Simulation summary

[PBE+D3(BJ)] MoTe₄W [P6̄m2], point defect Nb_Mo, 1/4 substitution: ΔE_sub = -0.45 eV
[DFT (PBEsol)] Ga2Al2As3Bi [Pm], P substituting for As (site 2 of 3), 1 in 12: ΔE_sub = -0.10 eV
[DFT (PBEsol)] C [Fd-3m], B substituting for C, 1 in 54 (remark: doubtful): ΔE_sub = 1.18 eV
[BLYP] As₂Ga₂InP [P3m1], point defect Mg_Ga (next to 1 As and 3 P), 1/8 substitution (remark: doubtful: it includes the strain energy of another functional's geometry): ΔE_sub = -0.35 eV
[r2SCAN+D3(BJ)-ATM] MgSe₂Zn [P3m1], point defect In_Zn, 1/9 substitution (remark: doubtful: it includes the strain energy of another functional's geometry): ΔE_sub = 1.28 eV
[r2SCAN+rVV10] CaMo₂O₈Pb [I4̄], substitutional vanadium impurity at the molybdenum site (site 1 of 2), 1/4 substitution: ΔE_sub = 0.47 eV
[DFT (PBE)] HfS₈TaZr₂, point defect Sc_Zr (site 1 of 2) in a sheet, 1/4 substitution (remark: doubtful: it includes the strain energy of another functional's geometry): ΔE_sub = -0.55 eV
[DFT (PBEsol)] NiAs-type nickel(II) telluride, point defect Cu_Ni, +0.5% biaxial strain in the (0001) plane, 1/16 doping: ΔE_sub = 0.42 eV
[SevenNet-0 (machine-learned potential)] platinum dibismuthide [P31m], point defect Sn_Bi (site 2 of 3), 1/18 substitution: ΔE_sub = -0.35 eV
[r2SCAN+D3(BJ)] Hf₂S₂SeTe [P3m1], point defect Bi_Te, 1/4 substitution: ΔE_sub = 1.56 eV
[MACE-MPA-0 (machine-learned potential)] LiPt₂ [Fd3̄m], point defect Cd_Li, 1/8 substitution: ΔE_sub = 0.69 eV
[DFT (PBEsol)] Al3BN4 [Cmc21], Ge substituting for B, 1 in 8 (remark: doubtful: it includes the strain energy of another functional's geometry): ΔE_sub = 3.07 eV
[r2SCAN+D3(BJ)] S₃SeSn₂ [P3m1], point defect Sb_Se, 1/4 substitution: ΔE_sub = 1.90 eV
[DFT (PBEsol)] MoAl5 [P6322], Cd substituting for Al (site 2 of 3), 1 in 30: ΔE_sub = 1.27 eV
[DFT (PBEsol)] Zn2SeTe [P2], S substituting for Te (site 1 of 2), 1 in 6: ΔE_sub = -0.67 eV
[DFT-LDA] selenium [P3₁21], point defect Bi_Se, -2.25% biaxial strain in the (0001) plane, 1/27 doping: ΔE_sub = 0.02 eV